{"compound": "[Ag(C3H4N2)(H2O)3]+ in aqueous media", "system": "roughly tetrahedral, singlet, ligand bound by 1 ring N, protonated at ring N; ligand, in any protonation state: pyrazole", "method": "ωB97M-V/SMD//B3LYP-D4 with no outer waters", "IAO charge on Ag [e]": 0.73, "intrinsic atomic orbital charge on the pyrazole ligand [e]": 0.13, "⟨q_IAO⟩ of the H₂O ligands [e]": 0.05, "most positive IAO partial charge among the hydrogen atoms [e]": 0.423}